Computed values

Crystal	Symmetry	System	Method	Remark	Result
trigonal selenium	P3121	neutral O interstitial (O_i), 27-site supercell, all Δμ = 0 relative to the elemental phases	DFT (LDA)	doubtful: it includes the strain energy of another functional's geometry	formation energy 0.00 eV
(001)-oriented monoclinic cobalt diarsenide surface	-	10.6 Å thick layer	DFT-PBE	doubtful: it includes the strain energy of another functional's geometry	γ_surf 1.06 J m⁻²
monoclinic AlFe3Co	Cm	-	EAM (force field)	-	mean atomic volume 12.2 Å³/atom
(110)-oriented B2 iron rhodium surface	-	12.6 Å thick layer	DFT-r2SCAN	doubtful: it includes the strain energy of another functional's geometry	γ_surf 2.09 J m⁻²
Al4P3As	Amm2	Hg substituting for Al (next to 4 P), under -1.2% of biaxial strain in the (001) plane, 1 in 16	DFT-PBEsol	doubtful: it includes the strain energy of another functional's geometry	ΔE_sub 2.11 eV
monoclinic GeSi4C4Sn	Cm	neutral Si vacancy (V_Si) (site 3 of 4), cell size N_atoms = 30	PBE+D3(BJ)	-	density of states within about 0.4 eV of the Fermi energy 0.105 states/eV per atom
monoclinic W2MoS5Se	Cm	two-dimensional crystal, number of layers: 1	PET-MAD-S 1.6+D3(BJ) (machine-learned potential)	-	formation energy per atom -0.88 eV per atom
tetragonal lead zirconate	P4mm	-	DFT-PBE	-	theoretical Eg 2.23 eV
Hg2Zn3S4Se	Imm2	-	DFT-PBEsol	-	hole effective mass (harmonic mean over directions) 0.173 m_0; Voigt–Reuss–Hill shear modulus 24.06 GPa; polycrystalline Young's modulus (Hill) 64.60 GPa; νH 0.342; longitudinal sound speed in the polycrystalline material 4.083 km s⁻¹
ReFe3	P63/mmc	(0001) surface, 8.0 Å film	DFT-PBE	doubtful	E_vac − EF 5.13 eV
(11-20)-oriented hexagonal Tl2VCS surface	P-6m2	3.5 Å thick layer	DFT-PBEsol	-	valence band maximum below the vacuum level 3.60 eV
(001)-oriented orthorhombic cesium strontium bromide surface	Pnma	8.1 Å thick layer	DFT-PBEsol	-	valence band maximum below the vacuum level 6.37 eV